Calculated properties

Task: estimate the DFT (r2SCAN) result for S solute at the 52.2° asymmetric Σ75 (3 -4 0)/(2 -11 10) boundary in RuAl (CsCl structure) (putative ground state, 3.0 solutes/nm²) (remark: not checked against measurements; the solute changed the boundary's structure).
Answer: mean E_seg per solute atom (vs. most stable site in bulk RuAl, negative = bound) -3.96 eV